Calculated properties

When an O atom (bonded to 2 Ga and 2 Zn; 3.10 Å from the defect) at an O vacancy holding two H (charge +2; as one H on metal and a hydroxyl; the missing O was bonded to 2 Ga and 1 Zn; nearest metals Ga at 1.7 Å, Ga at 1.9 Å, Zn at 2.3 Å, Zn at 2.7 Å and Ga at 3.4 Å) in amorphous GaZnO_x (Ga/Zn = 1/1) is calculated with r²SCAN (remark: such values missed their lab check; a learned potential made the glass; the sign means little, as η is near 1), the ¹⁷O NMR quadrupolar coupling parameter C_Q is -2.83 MHz and the asymmetry η_Q of the quadrupole coupling tensor is 0.94.
We ran HSE06 on r²SCAN geometries on an O atom (bonded to 4 Zn; 3.30 Å from the defect) at an O vacancy (charge 0; the missing O was bonded to 2 Ga and 1 Zn; nearest metals Ga at 1.0 Å, Ga at 2.0 Å, Zn at 2.4 Å, Zn at 3.1 Å and Zn at 3.6 Å) in amorphous In-Ga-Zn oxide (In:Ga:Zn = 1:3:6) (remark: such values missed their lab check; a learned potential made the glass) and found that its ¹⁷O NMR quadrupolar coupling parameter C_Q is -0.87 MHz.
We ran HSE06 on r²SCAN geometries on an O atom (bonded to 3 In and 1 Zn; 2.70 Å from the defect) at interstitial H (charge -1; as H on metal; nearest metals Zn at 1.7 Å, In at 1.9 Å, In at 2.7 Å, In at 3.1 Å and In at 3.2 Å) in amorphous In-Zn oxide (In:Zn = 2:1) (remark: such values missed their lab check; a learned potential made the glass; usually not the lowest form at this charge) and found that its ¹⁷O NMR quadrupolar coupling parameter C_Q is 3.92 MHz.
We ran LAK on r²SCAN geometries on an O atom (bonded to 3 In and 1 Zn; 3.81 Å from the defect) at two interstitial H from a split H2 (charge 0; as one H on metal and a hydroxyl; the metals nearest to either H are Zn at 1.7 Å, Zn at 2.0 Å, In at 2.5 Å, In at 2.6 Å and In at 2.6 Å) in amorphous In-Ga-Zn oxide (In:Ga:Zn = 5:1:3) (remark: such values missed their lab check; a learned potential made the glass) and found that its ¹⁷O NMR quadrupolar coupling parameter C_Q is -2.23 MHz.
When an O atom (bonded to 3 Ga; 2.96 Å from the defect) at an O vacancy holding one H (charge +1; as H on metal; the missing O was bonded to 1 In and 2 Ga; nearest metals Ga at 1.7 Å, In at 2.2 Å, Ga at 2.4 Å, In at 3.2 Å and Ga at 3.6 Å) in amorphous InGaO_x (In/Ga = 1/2) is calculated with LAK on r²SCAN geometries (remark: such values missed their lab check; a learned potential made the glass), the ¹⁷O NMR quadrupolar coupling parameter C_Q is 5.09 MHz.
When an O atom (bonded to 1 In and 2 Ga; 3.73 Å from the defect) at interstitial H (charge +1; as a hydroxyl; nearest metals Ga at 2.4 Å, Ga at 2.6 Å, Ga at 2.9 Å, Ga at 2.9 Å and In at 3.1 Å) in amorphous In-Ga oxide (In:Ga = 1:5) is calculated with LAK on r²SCAN geometries (remark: such values missed their lab check; a learned potential made the glass; includes a lasting rearrangement of the glass), the ¹⁷O NMR quadrupolar coupling parameter C_Q is -3.98 MHz.
When an O atom (bonded to 3 In; 3.77 Å from the defect) at an O vacancy holding two H (charge 0; as two H on metals; the missing O was bonded to 3 In and 1 Ga; nearest metals In at 2.1 Å, Ga at 2.2 Å, In at 2.4 Å, In at 2.4 Å and Ga at 3.7 Å) in amorphous mixed oxide of indium, gallium and zinc in the atomic proportions 3:2:1 is calculated with HSE06 on r²SCAN geometries (remark: such values missed their lab check; a learned potential made the glass), the ¹⁷O NMR quadrupolar coupling parameter C_Q is 2.55 MHz.
When an O atom (bonded to 2 In and 2 Zn; 3.35 Å from the defect) at interstitial H (charge +1; as a hydroxyl; nearest metals Zn at 2.4 Å, Zn at 2.6 Å, Ga at 2.6 Å, In at 2.8 Å and Ga at 2.8 Å) in amorphous In-Ga-Zn oxide (In:Ga:Zn = 1:1:2) is calculated with LAK on r²SCAN geometries (remark: such values missed their lab check; a learned potential made the glass), the ¹⁷O NMR quadrupolar coupling parameter C_Q is 1.81 MHz.
When an O atom (bonded to 3 In and 1 Zn; 3.01 Å from the defect) at an O vacancy holding one H (charge -1; as H on metal; the missing O was bonded to 2 In and 1 Ga; nearest metals In at 1.6 Å, In at 2.1 Å, Ga at 2.4 Å, Zn at 3.6 Å and In at 3.9 Å) in amorphous In-Ga-Zn oxide (In:Ga:Zn = 10:1:1) is calculated with HSE06 on r²SCAN geometries (remark: such values missed their lab check; a learned potential made the glass; it may ionize in a larger cell; metals trap two of the electrons, and in HSE06 such forms are almost never as stable as charge +1), the ¹⁷O NMR quadrupolar coupling parameter C_Q is 2.18 MHz.
When an O atom (bonded to 2 In and 2 Zn; 3.46 Å from the defect) at an O vacancy (charge +2; the missing O was bonded to 5 Zn; nearest metals Zn at 2.0 Å, Zn at 2.1 Å, Zn at 2.1 Å, Zn at 2.5 Å and Zn at 2.5 Å) in amorphous InZnO_x (In/Zn = 1/2) is calculated with HSE06 on r²SCAN geometries (remark: such values missed their lab check; a learned potential made the glass; includes a lasting rearrangement of the glass; the sign means little, as η is near 1), the ¹⁷O NMR quadrupolar coupling parameter C_Q is -2.02 MHz.
We ran HSE06 on r²SCAN geometries on an O atom (bonded to 2 Ga and 1 Zn at 1.81 to 1.95 Å) in amorphous mixed oxide of indium, gallium and zinc in the atomic proportions 1:4:1 (defect-free, quenched sample 8) (remark: such values missed their lab check; a learned potential made the glass) and found that its ¹⁷O NMR quadrupolar coupling parameter C_Q is 4.07 MHz.
We ran LAK on r²SCAN geometries on an O atom (bonded to 4 In; 3.49 Å from the defect) at interstitial H (charge -1; as H on metal; nearest metals In at 1.8 Å, In at 2.1 Å, Ga at 2.7 Å, Ga at 2.8 Å and In at 3.2 Å) in amorphous mixed oxide of indium, gallium and zinc in the atomic proportions 2:3:1 (remark: such values missed their lab check; a learned potential made the glass; the structure isn't a minimum in HSE06; usually not the lowest form at this charge; includes a lasting rearrangement of the glass; the sign means little, as η is near 1) and found that its ¹⁷O NMR quadrupolar coupling parameter C_Q is 1.68 MHz.